Ga3Mg3N5 (P21/c) by the Wannier-Mott model (on r2SCAN's masses and permittivity) → excitonic binding energy EB from the Mott–Wannier model 0.075 eV, Wannier exciton Bohr radius aX 18.5 Å
Al3Mg3N5 (R3m) by the Wannier-Mott model (on r2SCAN's masses and permittivity) → excitonic binding energy EB from the Mott–Wannier model 0.146 eV, Wannier exciton Bohr radius aX 11.1 Å